- Au5AgPd2 (Pbam): DFT-r2SCAN average partial charge on palladium by Bader partitioning 0.04 e, average partial charge on silver by Bader partitioning 0.27 e, average partial charge on gold by Bader partitioning -0.07 e
- SrEu2UO6 (P21/c): DFT-r2SCAN ωp 0.27 eV, rms Fermi velocity ⟨v_F²⟩^(1/2) 0.17 ×10⁵ m/s, ρ0 × λ 126 ×10⁻¹⁶ Ω m², smallest principal plasma frequency 0.18 eV, largest principal value of ωp 0.30 eV, resistivity scaling figure of merit ρλ for the best axis 93.2 ×10⁻¹⁶ Ω m²
- InNbZr6 (Pm-3): DFT-r2SCAN single-crystal elastic constant C11 151 GPa, single-crystal elastic constant C12 76.0 GPa, single-crystal elastic constant C44 29.4 GPa
- Ba2CdO6H6 (P21/c): DFT-r2SCAN shortest O–H distance 0.97 Å, shortest Cd–O distance 2.24 Å, shortest Ba–O distance 2.69 Å
- Ba3AsCl3 (Pm-3m): r2SCAN+rVV10 shifted to the HSE06 gap long-wavelength refractive index 2.09, optical dielectric constant 4.37, refractive index at 589 nm 2.35, direct absorption edge (α = 1 μm⁻¹) 1.62 eV, computed onset–gap separation (E_onset − E_gap) 0.00 eV, direct absorption edge (α = 10 μm⁻¹) 2.10 eV
- Pd3Pt3Ag2 (C2/m): DFT-r2SCAN average interband contribution to Im(ε) in the 800–2500 nm range 60
- Pt2Mg5La (Immm): DFT-r2SCAN (remark: metallic, and in good metals electrons carry most of the heat) ratio of bulk modulus to shear modulus 2.44, longitudinal sound velocity vL 4.06 km/s, transverse acoustic velocity 2.09 km/s, average sound velocity 2.34 km/s, Debye temperature 249 K, minimum lattice contribution to the thermal conductivity 0.59 W/m·K
- PdRu4Y5 (P4/mmm): DFT-r2SCAN unscreened plasma energy of the conduction electrons 5.23 eV, minimum principal-axis bare plasma energy ħω_p,min 5.02 eV, first (lowest) plasmon energy 11.48 eV, −ε1/ε2 at 633 nm 0.29, solar energy absorption of an opaque layer 41 %, VLT (10 nm film) 38 %
- Ir7Ce2 (R-3m): DFT-r2SCAN ρλ product along the least favorable axis 24.4 ×10⁻¹⁶ Ω m², degree of transport spin polarisation -11 %
- RhHf2Ge2 (C2/m): DFT-r2SCAN volume-normalised absorption cross-section of a small spherical particle in water over 400–700 nm 13 μm²/μm³, volume-normalised absorption cross-section of a small spherical particle in water over 700–1350 nm 5.2 μm²/μm³
- AgLaTe2 (P2/m): r2SCAN+rVV10 ΔHf -1.16 eV atom⁻¹
- ZnTl2CsBr5 (I4/mcm): r2SCAN+rVV10 shortest Zn–Br distance 2.41 Å, shortest Tl–Br distance 3.30 Å, shortest Cs–Br distance 3.70 Å
- InBiS2 (R-3m): r2SCAN+rVV10 computed band-gap energy (incl. SOC) 0.19 eV
- beta-HgB4O7: r2SCAN with spin–orbit coupling spin-splitting energy ΔE (VB) 0.00 meV, spin-splitting parameter α of the valence band 0.08 eV Å, spin splitting of the conduction band 0.00 meV, conduction-band spin-splitting coefficient α 0.07 eV Å
- Li2CrTiSe4 (P2/m): DFT-HSE06 computed bandgap energy 1.08 eV
- In2BaSe4 (Cccm): r2SCAN+rVV10 m*h,b 0.90 m_e, hole effective mass along the c axis 1.3 m_e, effective hole mass parallel to a 1.4 m_e
- Ir4TaLa2Ge3 (P-4m2): DFT-r2SCAN real dielectric function ε1(633 nm) 8.6, absorptive part ε2 of the complex permittivity for 633 nm light 14
- C10H9Cl4N3Pt (P21/m): r2SCAN+rVV10 ⟨V_Bader⟩(Pt) 13.6 Å^3, ⟨V_Bader⟩(C) 9.8 Å^3, ⟨V_Bader⟩(N) 12.0 Å^3, ⟨V_Bader⟩(H) 5.4 Å^3, ⟨V_Bader⟩(Cl) 29.9 Å^3
- PtMo2C (P-3m1): DFT-r2SCAN volume-normalised absorption cross-section of a small spherical particle in water over 400–700 nm 12 μm²/μm³, volume-normalised absorption cross-section of a small spherical particle in water over 700–1350 nm 3.5 μm²/μm³
- VPoS2 (C2/m): r2SCAN+rVV10 shortest V–S distance 2.28 Å, minimum Po–Po interatomic distance 3.04 Å
- TiOF2 (C2221): r2SCAN+rVV10 conduction-band effective mass along a 6.2 m_e, electron effective mass along the c axis 7.1 m_e, b-axis electron effective mass 24 m_e
- ZrCo2Ge4O12 (P4/nbm): DFT-HSE06 largest absolute integrated magnetization in any Co atomic sphere 2.63 μ_B
- AuCu2Ti2 (P4/mbm): DFT-r2SCAN density of states at the Fermi level with spin-orbit coupling 0.98 per eV per atom
- CaRb4F6 (R-3c): DFT-r2SCAN ΔHf -3.24 eV atom⁻¹
- PtPdCoFe (I-4m2): DFT-r2SCAN relative change in magnetic moment per unit volumetric strain, (dM/M)/(dV/V) 0.36, bulk modulus under hydrostatic loading 201 GPa
- Sr5Rh3 (P63/mcm): DFT-r2SCAN interband contribution to ε2 at 3 eV 11, interband contribution to ε2 at 5 eV 3.0
- Zr6Ru5Zn (Immm): DFT-r2SCAN volume-normalised absorption cross-section of a small spherical particle in water over 400–700 nm 11 μm²/μm³, volume-normalised absorption cross-section of a small spherical particle in water over 700–1350 nm 4.6 μm²/μm³
- ordered Hg0.4Cd0.4Zn0.2Te (I-4m2): r2SCAN with spin–orbit coupling spin-splitting energy ΔE (VB) 0.00 meV, spin splitting of the conduction band 0.00 meV, conduction-band spin-splitting coefficient α 0.09 eV Å
- Y4CoIn (C2/c): DFT-r2SCAN N(EF) 0.75 per eV per atom
- Cu3SrO4 (Pm-3n): r2SCAN+U number of 3d electrons per copper atom in filled states 9.3, occupied Cu 3d band center relative to the valence band maximum -4.09 eV, number of 2p electrons per oxygen atom in filled states 5.1, occupied O 2p band center relative to the valence band maximum -2.81 eV
- Ir2BaAsP (I4mm): DFT-r2SCAN interband contribution to ε2 at 3 eV 9.6, interband contribution to ε2 at 5 eV 7.4
- In8Te12S3 (C2/c): r2SCAN+rVV10 ΔHf -0.46 eV atom⁻¹